Calculated properties

## post-reaction complex for the gas-phase ligand metathesis PtCl₂(CO)₂ + Ga(CH₃)₃ → Pt(CH₃)Cl(CO)₂ + Ga(CH₃)₂Cl, S = 0
ωB97X-D3(BJ) results
Pt–Cl distance (bond broken in the reaction): 3.29 Å
Mayer bond order of the Pt–Cl bond broken in the reaction: 0.11
Ga–C distance (bond broken in the reaction): 4.13 Å
Mayer bond order of the Ga–C bond broken in the reaction: 0.00
Pt–C distance (bond formed in the reaction): 2.07 Å
MBO(Pt–C) for the bond formed during the reaction: 0.91